## α-cristobalite SiO2(101) with 4.9 single silanols per nm², etch step (*O)2SiF2 + H2S(g) → (*O)SiF2(SH) + *OH (H2S breaking the Si-O back bond; once the site has reacted with 1 HF), 1.63 nm² cell
HSE06-D3(BJ)//r²SCAN+rVV10 results
remark: not checked against measurements
adsorption energy before reaction (negative if bound): -0.51 eV
reaction energy (from the separated reactants to the product): 0.40 eV
reaction energy (from the separated reactants to the product, at the best site found): 0.23 eV

## Si(001)-(2×1):H, reaction SiCl2(g) + H* → SiHCl2* (insertion in a surface bond) at a surface Si atom, A = 2.36 nm² per surface cell
rev-vdW-DF2//r²SCAN+rVV10 results
remark: not checked against measurements
adsorption energy before reaction (negative if bound): -0.56 eV
reaction energy (from the separated reactants to the product): -1.74 eV

## otherwise H-saturated Si(001)(2×1) containing rebonded SB steps, reaction SiHCl3(g) → SiHCl2* + Cl* (dissociative adsorption; SiHCl2 goes to the Ge atom and Cl to the Si atom) at two neighbouring rebonded atoms at a step's foot (bare Si and bare Ge), A = 4.73 nm² per surface cell
HSE06-D3(BJ)//r²SCAN+rVV10 results
remark: not checked against measurements
adsorption energy before reaction (negative if bound): -0.63 eV
reaction energy (from the separated reactants to the product): -2.53 eV